Computed values

DFT (PBEsol) predicts that ScHfAs in P4/nmm has a bulk modulus of 110 GPa.